Simulation summary

[SevenNet-0 (machine-learned potential)] Li2TaNbO6 [C2], +1.5% biaxial strain in the (001) plane: elastic strain energy = 3.555 meV/atom, mean biaxial stress (tension positive) = 2.974 GPa
[SevenNet-0 (machine-learned potential)] tetragonal ordered In0.5Ga0.5N [#115], biaxially strained by -1% in the (001) plane: elastic strain energy = 1.549 meV/atom, mean biaxial stress (tension positive) = -1.768 GPa
[GGA-PBE] orthorhombic AlLaO3 [#74], (001) biaxial strain, ε∥ = +3.6%, ε⊥ = 0: elastic strain energy = 35.45 meV/atom, mean biaxial stress (tension positive) = 12.94 GPa
[PET-OMat-S (machine-learned potential)] rhombohedral ordered GaAs0.6Sb0.4 [#160], (11-20) biaxial strain, ε∥ = +3.6%, ε⊥ = 0: elastic strain energy = 24.93 meV/atom, mean biaxial stress (tension positive) = 3.855 GPa
[GGA-PBEsol] Cs2LuAgI6 [Fm-3m], +2.25% shear strain between [110] and [001]: elastic strain energy = 0.513 meV/atom, shear stress τ = 0.177 GPa
[MACE-MPA-0 (machine-learned potential)] orthorhombic TaCrS4 [#65], uniaxial ε_[010] = +1.5%, ε⊥ = 0: elastic strain energy = 1.925 meV/atom, tension-positive uniaxial stress = 2.066 GPa
[GGA-PBEsol] double perovskite ZrLa2MgO6, -0.75% axial strain in the [100] direction: elastic strain energy = 0.488 meV/atom, tension-positive uniaxial stress = -1.454 GPa
[CHGNet 0.3.0+D3(BJ) (machine-learned potential)] beta-Si3N4, +0.5% axial strain in the [0001] direction: elastic strain energy = 0.288 meV/atom, tension-positive uniaxial stress = 1.817 GPa
[GGA-PBEsol] orthorhombic TaPb2ScO6 [#38], -1% axial strain in the [001] direction: elastic strain energy = 0.604 meV/atom, tension-positive uniaxial stress = -1.468 GPa
[GGA-PBEsol] rhombohedral ordered Mg0.75Zn0.25O [#166], (10-10) biaxial strain, ε∥ = -2.25%, ε⊥ = 0: elastic strain energy = 13.68 meV/atom
[RPBE] PtSe2, atomically thin sheet, isotropic in-plane strain of -2%: elastic strain energy = 9.700 meV/atom, average in-plane stress (tensile positive) = -1.897 N/m
[MACE-MPA-0 (machine-learned potential)] tetragonal CuNi6Co [#123], -1.6% axial strain in the [001] direction: elastic strain energy = 1.333 meV/atom, tension-positive uniaxial stress = -2.359 GPa